With PET-OMat-S (machine-learned potential), we obtain for TaNbCo₂Al₄ in P-4m2 (remark: without LO-TO splitting) a highest zone-center phonon of 370 cm-1. Calculations on NbW₆Al in R-3m with PET-OMat-S (machine-learned potential) (remark: without LO-TO splitting) yield a highest zone-center phonon of 301 cm-1. Calculations on Mo₈Pd in I4/mmm with DFT (PBEsol) (remark: without LO-TO splitting) yield a highest zone-center phonon of 263 cm-1. With SevenNet-l3i5 (machine-learned potential), we obtain for CaVIrGe₂ in I-4m2 (remark: without LO-TO splitting) a highest zone-center phonon of 254 cm-1. With MACE-MPA-0 (machine-learned potential), we obtain for Pt₆Mn₅Al in C2/m (remark: not the ground state; without LO-TO splitting) a highest zone-center phonon of 281 cm-1. Calculations on CuSn₄ in P3₁21 with DFT (PBEsol) (remark: without LO-TO splitting) yield a highest zone-center phonon of 159 cm-1. With r2SCAN+D3(BJ), we obtain for C₂H₆N₁₀S₂ in P-1 (at 3 GPa) (remark: without LO-TO splitting) a highest zone-center phonon of 3240 cm-1. Calculations on Sc₄RuNi₂Zn in R-3m with MACE-MPA-0 (machine-learned potential) (remark: without LO-TO splitting) yield a highest zone-center phonon of 232 cm-1.